Computed values

HfPdCu, (110) film, about 7 Å thick, with Co for the outermost Cu by DFT-r2SCAN -> net spin moment 0.2 μB/atom
BCo6Hf2, (111) thin film, thickness t ≈ 9 Å (ordered-cell indices), Ir substitution at the outermost Co sites by DFT-HSE06 -> net spin moment 0.4 μB/atom
(110) Co3Cu4 surface (Imm2), 10.1 Å thin film by DFT-r2SCAN -> net spin moment 0.8 μB/atom
(11-20) Co2FeNi2 surface (R3m), 7.4 Å thin film by vdW-DF2 -> net spin moment 1.5 μB/atom
(001) AgBaTe3V surface (P21/m), 9.5 Å thin film by DFT-HSE06 -> net spin moment 0.3 μB/atom
(110) CrMn2Si surface (P4/mmm), 3.9 Å thin film by PBEsol+SOC (remark: doubtful) -> net spin moment 0.6 μB/atom
MnNi4Pd4Pt5 (Amm2) by DFT-r2SCAN -> net spin moment 0.7 μB/atom
AgCoCuNi3Sn2 (Pm) by DFT-r2SCAN -> net spin moment 0.2 μB/atom
Hf4S8Se2V (Cm) by HSE06+D3(BJ) -> net spin moment 0.1 μB/atom
Co4Ir6MoRu (P-1) by PBEsol+SOC -> net spin moment 0.3 μB/atom
TiAu, (100) film, about 14 Å thick, with Ag for the outermost Au by DFT-HSE06 -> net spin moment 0.7 μB/atom
Mn3Cr2Fe3Co3Si5 (R3m) by DFT-r2SCAN (remark: doubtful) -> net spin moment 0.5 μB/atom
CdI2-type cobalt dibromide, two-dimensional crystal, 2-layer stack by mTASK -> net spin moment 1.0 μB/atom
(10-11) Ge6Ni6V surface (P6/mmm), 7.5 Å thin film by DFT-PBEsol -> net spin moment 0.1 μB/atom
Co3FeGe (Cmcm) by optB88-vdW -> net spin moment 1.3 μB/atom
FeIr2Pd (R3m) by SOGGA -> net spin moment 0.4 μB/atom